Calculated properties

RPBE//r2SCAN+rVV10 gives the reaction Hf* + 4 F* + 4 HNMe2(g) → Hf vacancy + Hf(NMe2)4(g) + 4 HF(g) at a top Hf atom (originally bonded to 5 F and 1 O) on amorphous HfO2 with 6.7 F/nm² (1.19 nm² cell) (remark: r2SCAN+rVV10 missed its lab check on which materials etch; one patch of a glass that a learned potential made; the surface is metastable, as it has a lower form) an overall energy of reaction per atom etched of 6.73 eV. r2SCAN+rVV10 gives La-Nb co-doped m-ZrO2 (P21/c), 6.25 cat% La and 6.25 cat% Nb (stress-free, one quasi-random Zr28La2Nb2O64 cell) a Born effective charge Z* of La (average) of 4.36 e, a Born effective charge Z* of Zr (average) of 5.34 e, a Born effective charge Z* of Nb (average) of 6.32 e and a Born effective charge Z* of O (average) of -2.67 e. DFT (PBEsol) predicts that the band of the antisymmetric N-H stretch of hydrogen-bonded NH2 bonded to Si (one mode per cell) at the reacting site after the step N-H* + Hf(NEtMe)4 → N-Hf(NEtMe)3* + HNEtMe on α-cristobalite SiO2(101) with 4.9 NH2 per nm² (1.6 nm² cell) (remark: such values missed their lab check in r2SCAN+rVV10; one of several forms of this termination; the product may have lower forms) has a harmonic frequency ω of 3368 cm-1. PBEsol at r2SCAN's lattice predicts that a substitutional aluminum impurity at the zinc site (Al_Zn) in zincblende ZnSe [F-43m] (charge +1, Td symmetry) has a mean bond length d_Al–Se from the defect Al to its 4 nearest Se atoms (64-atom host supercell, 1×1×1 k-mesh) of 2.429 Å. ωB97M-V//ωB97X-D3(BJ) predicts that MoO2I2 + Al(CH3)2Cl → MoO2ClI + Al(CH3)2I (gas-phase ligand exchange) (remark: not checked against measurements) has a ΔH_rxn at 298 K of 12.6 kJ mol⁻¹, a ΔG of reaction at 100 °C and 1 bar of 9.8 kJ mol⁻¹, a ΔG of reaction at 200 °C and 1 bar of 8.9 kJ mol⁻¹, a ΔG of reaction at 300 °C and 1 bar of 8.1 kJ mol⁻¹ and a ΔG of reaction at 400 °C and 1 bar of 7.2 kJ mol⁻¹. RPBE//rev-vdW-DF2 gives the reaction Ru(C2H5)Cp(CO)2* → Ru(cyclo[CCHCHCHCH])(C2H5)(CO)2* + H* on Ru(0001) an Ea from the adsorbed reactant of 0.49 eV and an ETS relative to the gas-phase reactant of 0.15 eV. hybrid DFT (HSE06) predicts that the Σ77 (8-23)[11-2] symmetric tilt grain boundary in diamond-cubic Si (remark: not checked against measurements) has a grain boundary energy of 0.777 J m⁻². RPBE gives an Pd(110) substrate with a pseudomorphic Ti coating (remark: the same calculation in r2SCAN+rVV10 missed its lab check on wetting; the program warned about an electronic state; the slab's magnetism may be an artefact; a stack has a lower form in a 2×2 cell) an energy change per atom on transferring metal from its unstrained bulk to monolayer 2 of 0.40 eV and an energy change per atom on transferring metal from its unstrained bulk to monolayer 3 of -0.21 eV. rev-vdW-DF2 gives splitting of chemisorbed BBB into adsorbed B2 and a boron adatom on Si-terminated MoSi2(112) with the tetragonal structure (remark: this method missed its lab check; the saddle has no imaginary mode on a rigid slab; the surface itself rearranges; the barrier may be too low, as DFT didn't follow the whole path) an Ea from the adsorbed reactant of 1.11 eV. r2SCAN+rVV10 gives magnesium-doped HfO2 in the polar Pca2_1 phase, Mg on 3.12% of cation sites with compensating V_O on 1.56% of O sites (stress-free, one quasi-random Hf31MgO63 cell, uniform polarization reversal with the polar and spacer layers swapping roles) (remark: not checked against measurements) an energy offset of the reversed-polarization state from the starting state, without dopant migration of 17.5 meV per formula unit and a ½ΔP on switching, c-axis component of 51.0 μC cm⁻². RPBE + harmonic transition-state theory on rescaled r2SCAN geometries and vibrations predicts that interstitial phosphorus (P_i) diffusion in Al3Sc [Pm-3m] (under 1 bar each of PH3 and H2, as if the solution stayed dilute and no compound formed) (remark: not checked against measurements) has a common logarithm of the permeability coefficient in atoms per metre per second at 100 °C of -23.4, a common logarithm of the permeability coefficient in atoms per metre per second at 400 °C of -2.6 and a common logarithm of the permeability coefficient in atoms per metre per second at 800 °C of 7.2. PW6B95-D3(BJ)//ωB97X-D3(BJ) gives the pre-reaction complex for the gas-phase reaction MoOF4 + Si(NH2)4 → MoO(NHSi(NH2)3)F3 + HF (singlet; second reactant: a molecular model of an amino group; surface modeled: silicon nitride) (remark: not checked against measurements) a ΔH(298 K) relative to separated reactants of -97.8 kJ mol⁻¹. ωB97M-V//ωB97X-D3(BJ) predicts that the gas-phase dissociative ionization e⁻ + SiH2(OMe)2 → SiH2(OMe) + OCH3⁺ (rearranged) + 2 e⁻ (remark: not checked against measurements) has an Eth (thermochemical, 0 K) of 12.20 eV. hybrid DFT (HSE06) gives Pca2₁ HfO2 with 3.12% La on cation sites and 1.56% F on anion sites (stress-free, one quasi-random Hf31LaO63F cell, single domain, axis 1 the long one and 3 along the polarization as counted from fluorite) (remark: not checked against measurements) a piezoelectric coefficient e33 of -1.33 C/m², a piezoelectric coefficient e31 of -1.87 C/m², a piezoelectric coefficient e32 of -1.36 C/m², a piezoelectric coefficient e15 of -0.30 C/m² and a piezoelectric coefficient e24 of 0.53 C/m². r2SCAN+rVV10 gives polar orthorhombic (Pca21) Hf0.5Zr0.5O2 with In on 6.25% of the cation sites and Ta on 6.25% of the cation sites (stress-free, one quasi-random Hf14Zr14In2Ta2O64 cell, lowest unconstrained path found for polarization reversal in 32 formula units) (remark: not checked against measurements) an activation barrier for ferroelectric switching of 50.7 meV per formula unit. r2SCAN on r2SCAN+rVV10 geometries predicts that intact adsorbed SiF4 on Mo(110)-(2×1) with 0.5 ML of O in threefold hollow sites (coverage 0.89 per nm²) (remark: partly dissociated, with a bond stretched by over 18%; at best metastable, as a reacted form is lower) has an adsorbate-modified work function of 5.87 eV. DFT (LDA) predicts that tetragonal HfO2 (P42/nmc) in which strontium takes 6.25% of the metal sites by successively filling neighboring metal planes normal to the polar phase's c axis and is compensated by vacancies at 3.12% of the oxygen positions (stress-free, Hf30Sr2O62 cell) (remark: not checked against measurements; the tetragonal cell is distorted, and is tetragonal only on average) has a theoretical Eg (counting any defect levels) of 4.04 eV. CCSD(T)//ωB97X-D3(BJ) gives the gas-phase dissociative ionization e⁻ + Ga(O)Me → GaO + CH3⁺ + 2 e⁻ (remark: not checked against measurements) an Eth (thermochemical, 0 K) of 12.78 eV. ωB97M-V//ωB97X-D3(BJ) gives the gas-phase dissociation HfCl3(OtBu)⁻ → HfCl3⁻ + OtBu (remark: not checked against measurements) a dissociation energy (T = 0 K) of 4.80 eV. DFT (PBEsol) gives the band of the N-H stretch of weakly hydrogen-bonded NH bonded to two Si (2 modes per cell) at the reacting site before the step N-H* + MoF6 → N-MoF5* + HF on β-Si3N4(0001) with 6.0 NH2/nm² and 6.0 NH/nm² (1.5 nm² cell) an average bond length for the stretching mode of 1.040 Å. r2SCAN + Boltzmann transport with electron-phonon scattering predicts that Heusler LiPd2Ge [Fm-3m] (remark: this method missed its lab check on Hall coefficients for a constant mean free path; the lattice has imaginary phonons at 295 K in one or more functionals) has a weak-field ordinary Hall coefficient at 295 K of 0.725 ×10⁻¹⁰ m³/C and a μ_Hall (T = 295 K, e-ph scattering only) of 4.9 cm2/V·s. HSE06 on r2SCAN geometries predicts that an O atom (bonded to 1 In, 1 Ga and 1 Zn; 3.45 Å from the defect) at interstitial H (charge -1; as a hydroxyl; nearest metals In at 2.5 Å, Ga at 2.5 Å, Ga at 2.6 Å, Zn at 2.6 Å and In at 3.1 Å) in low-density a-InGaZnO4 model with ρ = 5.53 g·cm⁻³ (remark: such values missed their lab check; a learned potential made the glass; metals trap two of the electrons, and in HSE06 such forms are almost never as stable as charge +1; includes a lasting rearrangement of the glass) has a ¹⁷O quadrupolar coupling constant C_Q of 4.49 MHz. DFT (r2SCAN) gives an extra Ru atom in amorphous Pd80Si20 (relaxed from the largest voids, mean over sites) (remark: a learned potential made the glass) a net atomic charge of Ru from Bader analysis, saddle point of the easiest hop of -0.16 e, a Ru Bader volume in the transition state for the lowest-barrier migration hop of 15.5 Å³, a m_Ru at the transition state (TS) of the lowest-barrier hop of 0.8 μ_B and a nearest-neighbour distance of Ru at the saddle point of the lowest-barrier hop of 2.33 Å. one-shot HSE06 on r2SCAN+rVV10 orbitals and geometries predicts that an unsupported 8-cation-layer (110) slab cleaved from ferroelectric o-ZrO2 (Pca21) (polar axis c, at +1.5% biaxial strain, bare) (remark: not checked against measurements) has a γ_surf (mean of both faces, relative to the equally strained crystal) of 1.46 J m⁻², a total energy minus that of the strain-free bulk P21/c structure of 520.4 meV per cation and a ΔE_bulk of the parent crystal at the same strain vs. the strain-free m-phase (P21/c) of 83.4 meV per cation.